DFT results

- Pm-3m Pd3Sn(100) on F-43m AlSb(100): r2SCAN+rVV10 (remark: this method failed a lab check: work of separation) separation work 3.09 J/m2
- Fe3 Mn2 Si1 (P63/mmc): DFT (r2SCAN) (remark: the magnetic order is undecided) largest atom-resolved magnetic moment 3.74 μ_B, magnetic polarization J 0.00 T, magnitude of the spin polarisation of the Fermi-level density of states 0.00 %, min(E_non-FM) − E_FM -14 meV per magnetic atom